We ran WC on LiZrPdGa [F-43m] (same cell size and shape as LiZrPdAl) and found that its calculated lowest direct bandgap is 1.148 eV.